Calculations on gas-phase negative ion formation via e⁻ + GeH(OH) → Ge(OH)⁻ + H with B2GP-PLYP-D3(BJ)//ωB97X-D3(BJ) (remark: not checked against measurements) yield a thermochemical threshold at 0 K of 2.24 eV. Calculations on the third intermediate in the aqueous cleavage of the Si-O bond of Si(OH)2-O in the ring Si(OH)2O(Si(OH)2O)3 (a cluster model of SiO2) by HF (3 further explicit waters, etchant at 1 mol/L, associative path; at this point: adduct) with B3LYP-D4/C-PCM yield a d(Si–O) for the bond to the leaving group of 1.999 angstrom, a Si-F bond length (entering group) of 1.676 angstrom and a ∠(new bond, bond to LG) of 177 deg.